[DFT (PBEsol)] AlN:Lu (33.3 cat%), layered hexagonal structure with the layers fixed flat, epitaxially strained to the (0001) plane of the wurtzite phase at +1% biaxial strain, single Al₃₂Lu₁₆N₄₈ SQS (remark: not checked against measurements): energy relative to the wurtzite film = 220.5 meV per formula unit
[ωB97X-D3(BJ)] gaseous V(NH2)⁻, quartet, anion of: amidovanadium: harmonic wavenumber (mode 1 of 6 in ascending order) = 338 cm-1, harmonic wavenumber (mode 2 of 6 in ascending order) = 461 cm-1, harmonic wavenumber (mode 3 of 6 in ascending order) = 575 cm-1, harmonic wavenumber (mode 4 of 6 in ascending order) = 1545 cm-1, harmonic wavenumber (mode 5 of 6 in ascending order) = 3514 cm-1, harmonic wavenumber (mode 6 of 6 in ascending order) = 3605 cm-1
[r2SCAN meta-GGA] monoclinic ZrO₂ (P21/c) alloyed with Ce at 6.25% of the metal sites, coherent with the (001) plane of the polar phase at -3% biaxial strain, in its own most stable orientation, one SQS supercell (Zr₃₀Ce₂O₆₄) (remark: not checked against measurements; the monoclinic phase is strongly distorted): energy relative to the polar Pca21 film = -28.6 meV per formula unit
[ωB97M-V/C-PCM//B3LYP-D4] H₃PO₄ attack on a GeCl(OH)₂-OGeH₃ cluster representing GeO₂ with Ge–O bond rupture in aqueous medium, 3 additional explicit H₂O, etchant at 1 mol L⁻¹, associative reaction path (remark: this method missed its lab check; rough, as its top isn't a saddle): Gibbs energy barrier at 25 °C (largest rise from the reactants or any minimum reached first) = 58.0 kJ/mol, log10 of the Eyring rate per bond in s⁻¹ (25 °C, 1 mol/L of etchant) = 2.6
[HSE06-D3(BJ)//r2SCAN+rVV10] β-Si3N4(0001) with 6.0 NH2 and 6.0 NH per nm², etch step (*N)2(*NH)SiCl + HF(g) + H2O(g) → (*N)2(*NH)SiF + HCl(g) + H2O(g) (HF replacing Cl, with H2O as the proton's relay), 1.50 nm² cell (remark: not checked against measurements): co-adsorption energy of both molecules before reaction (negative if bound) = -1.10 eV, reaction energy (from the separated reactants to the separated products) = -0.40 eV, reaction energy (from the separated reactants to the adsorbed products, before desorption) = -1.18 eV, desorption energy of both gaseous products = 0.78 eV
[r2SCAN+rVV10] bare Pt(111), reaction AcOH → OAc* + H* (by O-H scission; AcOH = acetic acid), 1.07 nm² cell (remark: its electronic state is in doubt): Bader charge of the reacting H atom at the transition state = 0.23 e
[B2GP-PLYP-D3(BJ)//ωB97X-D3(BJ)] gaseous Ni(PF3)2, name: bis(trifluorophosphine)nickel (remark: not checked against measurements; the double hybrid and the other functionals disagree; spin-contaminated): adiabatic electron affinity = -0.36 eV, anion vertical detachment energy = -0.09 eV
[DFT-LDA] w-GaN:Lu with Lu at 4.17% of cation sites, no applied stress, one SQS realization with cell contents Ga₄₆Lu₂N₄₈, uniformly poled (one domain) (remark: the same calculation in r2SCAN+rVV10 missed its lab check): piezoelectric constant d33 = 3.3 pm/V, piezoelectric constant d31 = -1.7 pm/V, piezoelectric constant d15 = -3.5 pm/V, piezoelectric constant d33,f of a clamped film (along c) = 2.35 pm/V
[ωB97M-V//r2SCAN+rVV10] amorphous SiO2 with 4.1 OH per nm², reaction O-H* + Ru(tmm)(CO)3 → O-Ru(CO)3(tmm·H)* (Ru(tmm)(CO)3 = tricarbonyl(trimethylenemethane)ruthenium) at a full inhibitor layer of acetic acid (bound by AcOH + OH* → C2H3O2* + H2O; 3.4 per nm²), 1.45 nm² cell (remark: not checked against measurements; an unconfirmed saddle; one patch of a glass that a learned potential made; the slab has a lower form): transition-state energy (relative to the separated reactants) = 1.18 eV, activation barrier (from the adsorbed state) = 1.84 eV, shift of the transition-state energy by the inhibitor (inhibited less uninhibited surface, each at its best site) = 1.05 eV
[HSE06 hybrid DFT] N_O in amorphous In-Ga-Zn-O (In:Ga:Zn = 4:1:1), O site with Zn–O = 2.02 Å and In–O = 2.16, 2.16, 2.39 Å before defect formation (remark: a learned potential made the glass; not checked against measurements, and a related check on crystals missed; one site in one model): transition level above valence band (+1/-1) = 1.48 eV
[scalar-relativistic MP2] Mg–Ca pair (neutral atoms, isolated), lowest electronic state found, unrestricted calculation (remark: less sure, as one determinant describes the pair poorly; unlike r2SCAN's): net number of unpaired spins (2.6 Å apart) = 0.00, net number of unpaired spins (2.8 Å apart) = 0.00
[RPBE//rev-vdW-DF2] bond scission of adsorbed Rh(CH₂CHCH₂)(CO)₂ that gives Rh(CH₂CHCH)(CO)₂* and H* on rhodium (211): activation barrier from the adsorbed reactant = 0.44 eV, energy of the transition state relative to the gas-phase reactant = -1.86 eV